DFT results

formula; space group; method; formation energy per atom [eV atom⁻¹]
U3Cu3P4; I-43d; GGA-PBE; -0.3